Calculated properties

compound	system	method	remark	result
amorphous indium gallium zinc oxide with an atomic ratio of In:Ga:Zn = 1:1:2	O atom (bonded to 1 In and 2 Zn; 3.44 Å from the defect) at interstitial H (charge -1; as a hydroxyl; nearest metals Ga at 2.3 Å, Ga at 2.4 Å, In at 2.8 Å, In at 2.8 Å and Zn at 2.9 Å)	HSE06 on r2SCAN geometries	such values missed their lab check; a learned potential made the glass; it may ionize in a larger cell; metals trap two of the electrons, and in HSE06 such forms are almost never as stable as charge +1; includes a lasting rearrangement of the glass	C_Q(¹⁷O) 4.60 MHz
amorphous InZnO_x (In/Zn = 1/3)	O atom (bonded to 3 In and 1 Zn; 3.53 Å from the defect) at an O vacancy holding two H (charge +2; as one H on metal and a hydroxyl; the missing O was bonded to 3 In and 1 Zn; nearest metals Zn at 1.7 Å, In at 2.0 Å, In at 2.6 Å, In at 3.0 Å and In at 3.6 Å)	LAK on r2SCAN geometries	such values missed their lab check; a learned potential made the glass	C_Q(¹⁷O) -1.64 MHz
amorphous indium gallium zinc oxide with an atomic ratio of In:Ga:Zn = 5:1:6	O atom (bonded to 1 In and 3 Zn; 2.73 Å from the defect) at an O vacancy (charge +2; the missing O was bonded to 4 Zn; nearest metals Zn at 2.5 Å, Zn at 2.6 Å, Zn at 2.6 Å, Zn at 2.9 Å and Zn at 3.0 Å)	r2SCAN meta-GGA	such values missed their lab check; a learned potential made the glass; the sign means little, as η is near 1	C_Q(¹⁷O) -2.61 MHz; quadrupolar asymmetry parameter ηQ 0.90
amorphous indium gallium zinc oxide with an atomic ratio of In:Ga:Zn = 2:1:3	O atom (bonded to 2 Ga and 1 Zn; 3.76 Å from the defect) at an O vacancy holding two H (charge 0; as two H on metals; the missing O was bonded to 3 In and 1 Zn; nearest metals In at 2.0 Å, In at 2.1 Å, Zn at 2.5 Å, In at 2.6 Å and Zn at 3.2 Å)	r2SCAN meta-GGA	such values missed their lab check; a learned potential made the glass	C_Q(¹⁷O) 4.24 MHz; quadrupolar asymmetry parameter ηQ 0.78
amorphous InZnO_x (In/Zn = 2/1)	O atom (bonded to 4 In; 3.82 Å from the defect) at an O vacancy (charge +2; the missing O was bonded to 3 In; nearest metals In at 2.3 Å, In at 2.3 Å, In at 2.4 Å, Zn at 3.1 Å and In at 3.6 Å)	r2SCAN meta-GGA	such values missed their lab check; a learned potential made the glass	C_Q(¹⁷O) 0.50 MHz; quadrupolar asymmetry parameter ηQ 0.85
amorphous In-Ga oxide (In:Ga = 1:5)	O atom (bonded to 1 In and 2 Ga; 3.74 Å from the defect) at interstitial H (charge +1; as a hydroxyl; nearest metals Ga at 2.4 Å, Ga at 2.5 Å, Ga at 2.6 Å, In at 2.8 Å and Ga at 2.8 Å)	HSE06 on r2SCAN geometries	such values missed their lab check; a learned potential made the glass	C_Q(¹⁷O) 5.29 MHz
amorphous-phase Ga₂O₃	O atom (bonded to 4 Ga; 3.42 Å from the defect) at an O vacancy holding two H (charge +2; as one H on metal and a hydroxyl; the missing O was bonded to 3 Ga; nearest metals Ga at 1.9 Å, Ga at 2.3 Å, Ga at 2.5 Å, Ga at 2.7 Å and Ga at 2.9 Å)	LAK on r2SCAN geometries	such values missed their lab check; a learned potential made the glass	C_Q(¹⁷O) 2.33 MHz
amorphous InGaO_x (In/Ga = 1/2)	O atom (bonded to 3 In and 1 Ga at 2.09 to 2.40 Å), quenched structure 7, no defects	r2SCAN with semicore states	such values missed their lab check; a learned potential made the glass	C_Q(¹⁷O) 3.71 MHz
amorphous In-Ga oxide (In:Ga = 2:1)	O atom (bonded to 2 In and 1 Ga; to 3 In and 1 Ga without the defect; 1.70 Å from the defect) at interstitial H (charge -1; as a hydroxyl; nearest metals In at 2.6 Å, In at 2.6 Å, In at 2.6 Å, Ga at 2.8 Å and In at 2.9 Å)	LAK on r2SCAN geometries	such values missed their lab check; a learned potential made the glass; it may ionize in a larger cell; metals trap two of the electrons, and in HSE06 such forms are almost never as stable as charge +1	C_Q(¹⁷O) 3.43 MHz
amorphous InZnO_x (In/Zn = 5/1)	O atom (bonded to 3 In at 2.00 to 2.12 Å), quenched structure 4, no defects	LAK on r2SCAN geometries	such values missed their lab check; a learned potential made the glass	C_Q(¹⁷O) 3.89 MHz
amorphous In-Ga-Zn oxide (In:Ga:Zn = 10:1:1)	O atom (bonded to 4 In; 3.98 Å from the defect) at interstitial H (charge -1; as H on metal; nearest metals Zn at 1.8 Å, In at 1.9 Å, In at 2.9 Å, In at 3.3 Å and In at 3.4 Å)	LAK on r2SCAN geometries	such values missed their lab check; a learned potential made the glass; the structure isn't a minimum in HSE06; usually not the lowest form at this charge; the sign means little, as η is near 1	C_Q(¹⁷O) -1.54 MHz
amorphous Ga-Zn oxide (Ga:Zn = 1:5)	O atom (bonded to 4 Zn; 3.35 Å from the defect) at an O vacancy with one H 2.1 Å away (charge -1; as H on metal; the missing O was bonded to 1 Ga and 2 Zn; the metals nearest to the vacant site are Ga at 1.4 Å, Zn at 1.7 Å, Zn at 1.7 Å, Zn at 2.9 Å and Ga at 3.2 Å)	r2SCAN meta-GGA	such values missed their lab check; a learned potential made the glass; metals trap two of the electrons, and in HSE06 such forms are almost never as stable as charge +1	C_Q(¹⁷O) -2.69 MHz; quadrupolar asymmetry parameter ηQ 0.49
amorphous-phase InGaZnO₄	O atom (bonded to 3 Ga and 1 Zn; 2.43 Å from the defect) at an O vacancy holding one H (charge -1; as H on metal; the missing O was bonded to 2 In and 1 Zn; nearest metals In at 1.8 Å, In at 1.9 Å, Zn at 2.2 Å, Ga at 2.8 Å and Ga at 3.0 Å)	r2SCAN meta-GGA	such values missed their lab check; a learned potential made the glass; the structure isn't a minimum in HSE06; it may ionize in a larger cell; metals trap two of the electrons, and in HSE06 such forms are almost never as stable as charge +1	C_Q(¹⁷O) 3.63 MHz; quadrupolar asymmetry parameter ηQ 0.78
amorphous InGaO_x (In/Ga = 3/1)	O atom (bonded to 4 In; 3.38 Å from the defect) at an O vacancy holding one H (charge +1; as H on metal; the missing O was bonded to 3 In and 1 Ga; nearest metals Ga at 1.8 Å, In at 2.2 Å, In at 2.3 Å, In at 2.8 Å and Ga at 3.4 Å)	LAK on r2SCAN geometries	such values missed their lab check; a learned potential made the glass	C_Q(¹⁷O) -2.21 MHz
amorphous In-Ga-Zn oxide (In:Ga:Zn = 2:3:1)	O atom (bonded to 1 In, 2 Ga and 1 Zn; 2.41 Å from the defect) at an O vacancy with one H 2.1 Å away (charge -1; as H on metal; the missing O was bonded to 1 In and 2 Ga; the metals nearest to the vacant site are Ga at 1.6 Å, Ga at 1.6 Å, In at 2.3 Å, Ga at 3.5 Å and Ga at 3.8 Å)	HSE06 on r2SCAN geometries	such values missed their lab check; a learned potential made the glass; metals trap two of the electrons, and in HSE06 such forms are almost never as stable as charge +1; the sign means little, as η is near 1	C_Q(¹⁷O) -1.70 MHz
amorphous InGaO_x (In/Ga = 1/1)	O atom (bonded to 1 In and 2 Ga; 3.94 Å from the defect) at interstitial H (charge -1; as H on metal; nearest metals Ga at 1.5 Å, Ga at 1.7 Å, Ga at 2.9 Å, In at 3.0 Å and In at 3.3 Å)	r2SCAN meta-GGA	such values missed their lab check; a learned potential made the glass; usually not the lowest form at this charge; the sign means little, as η is near 1	C_Q(¹⁷O) -5.32 MHz; quadrupolar asymmetry parameter ηQ 0.94
amorphous In-Ga-Zn oxide (In:Ga:Zn = 1:4:1)	O atom (bonded to 1 In, 2 Ga and 1 Zn; to 2 Ga and 1 Zn without the defect; 2.39 Å from the defect) at an O vacancy with one H 2.6 Å away (charge -1; as H on metal; the missing O was bonded to 1 In and 2 Ga; the metals nearest to the vacant site are Ga at 1.4 Å, In at 1.9 Å, Ga at 2.1 Å, Zn at 3.1 Å and Ga at 3.4 Å)	HSE06 on r2SCAN geometries	such values missed their lab check; a learned potential made the glass; metals trap two of the electrons, and in HSE06 such forms are almost never as stable as charge +1	C_Q(¹⁷O) -4.09 MHz
amorphous GaZnO_x (Ga/Zn = 1/1)	O atom (bonded to 2 Ga and 1 Zn at 1.84 to 2.03 Å), quenched structure 5, no defects	r2SCAN with semicore states	such values missed their lab check; a learned potential made the glass	C_Q(¹⁷O) 4.34 MHz
amorphous indium gallium zinc oxide with an atomic ratio of In:Ga:Zn = 3:2:1	O atom (bonded to 3 In and 1 Ga; 3.31 Å from the defect) at an O vacancy (charge +2; the missing O was bonded to 1 Ga and 3 Zn; nearest metals Zn at 2.4 Å, Zn at 2.5 Å, Zn at 2.6 Å, Ga at 2.7 Å and In at 3.1 Å)	LAK on r2SCAN geometries	such values missed their lab check; a learned potential made the glass	C_Q(¹⁷O) 3.44 MHz
amorphous GaZnO_x (Ga/Zn = 2/1)	O atom (bonded to 2 Ga and 1 Zn; to 2 Ga without the defect; 3.61 Å from the defect) at an O vacancy holding two H (charge +2; as one H on metal and a hydroxyl; the missing O was bonded to 2 Ga and 1 Zn; nearest metals Ga at 1.8 Å, Ga at 1.9 Å, Zn at 3.2 Å, Ga at 3.4 Å and Ga at 3.5 Å)	r2SCAN meta-GGA	such values missed their lab check; a learned potential made the glass	C_Q(¹⁷O) 6.31 MHz; quadrupolar asymmetry parameter ηQ 0.35
amorphous indium gallium zinc oxide with an atomic ratio of In:Ga:Zn = 2:1:2	O atom (bonded to 2 In, 1 Ga and 1 Zn at 2.01 to 2.27 Å), quenched structure 5, no defects	r2SCAN with semicore states	such values missed their lab check; a learned potential made the glass; the sign means little, as η is near 1	C_Q(¹⁷O) -1.96 MHz
amorphous In-Ga-Zn oxide (In:Ga:Zn = 1:3:6)	O atom (bonded to 1 Ga and 3 Zn; 3.45 Å from the defect) at an O vacancy (charge 0; the missing O was bonded to 4 Zn; nearest metals Zn at 1.6 Å, Zn at 1.8 Å, Zn at 1.8 Å, Zn at 2.9 Å and Zn at 3.1 Å)	HSE06 on r2SCAN geometries	such values missed their lab check; a learned potential made the glass	C_Q(¹⁷O) 3.24 MHz
amorphous indium gallium zinc oxide with an atomic ratio of In:Ga:Zn = 1:3:2	O atom (bonded to 2 In and 1 Ga; 3.22 Å from the defect) at an O vacancy with one H 2.5 Å away (charge -1; as H on metal; the missing O was bonded to 2 In, 1 Ga and 1 Zn; the metals nearest to the vacant site are In at 1.8 Å, In at 1.9 Å, Ga at 2.3 Å, Zn at 2.5 Å and Zn at 3.7 Å)	HSE06 on r2SCAN geometries	such values missed their lab check; a learned potential made the glass; metals trap two of the electrons, and in HSE06 such forms are almost never as stable as charge +1	C_Q(¹⁷O) 3.29 MHz
amorphous GaZnO_x (Ga/Zn = 5/1)	O atom (bonded to 3 Ga; 2.76 Å from the defect) (the higher in coupling of 2 such) at an O vacancy holding one H (charge -1; as H on metal; the missing O was bonded to 3 Ga; nearest metals Ga at 1.6 Å, Ga at 2.1 Å, Ga at 2.2 Å, Zn at 3.2 Å and Ga at 3.6 Å)	LAK on r2SCAN geometries	such values missed their lab check; a learned potential made the glass; metals trap two of the electrons	C_Q(¹⁷O) 5.56 MHz
amorphous InZnO_x (In/Zn = 1/2)	O atom (bonded to 4 Zn; 3.10 Å from the defect) at interstitial H (charge -1; as a hydroxyl; nearest metals Zn at 2.3 Å, In at 2.4 Å, Zn at 2.5 Å, Zn at 2.6 Å and In at 3.1 Å)	HSE06 on r2SCAN geometries	such values missed their lab check; a learned potential made the glass; it may ionize in a larger cell; metals trap two of the electrons, and in HSE06 such forms are almost never as stable as charge +1; includes a lasting rearrangement of the glass	C_Q(¹⁷O) -2.71 MHz
amorphous InZnO_x (In/Zn = 1/5)	O atom (bonded to 4 Zn at 1.94 to 2.00 Å) (the 2nd highest in coupling of 3 such), quenched structure 3, no defects	r2SCAN with semicore states	such values missed their lab check; a learned potential made the glass; the sign means little, as η is near 1	C_Q(¹⁷O) 1.57 MHz
amorphous GaZnO_x (Ga/Zn = 1/2)	O atom (bonded to 1 Ga and 2 Zn; to 2 Ga and 2 Zn without the defect; 2.01 Å from the defect) at an O vacancy (charge +2; the missing O was bonded to 3 Zn; nearest metals Zn at 2.1 Å, Zn at 2.7 Å, Zn at 2.7 Å, Ga at 3.2 Å and Zn at 3.3 Å)	LAK on r2SCAN geometries	such values missed their lab check; a learned potential made the glass; includes a lasting rearrangement of the glass	C_Q(¹⁷O) 5.09 MHz